crystal; symmetry; system; functional; remark; average Fermi velocity [×10⁵ m/s]
BaSb3; C2/m, #12; structure relaxed with r2SCAN, axes chosen so that a > b > c; GGA-PBEsol; without dispersion, so weakly bound layers or chains may lie too far apart; 5.53
Au2SrSi2; I4/mmm, #139; r²SCAN geometry; r²SCAN with spin–orbit coupling; -; 9.02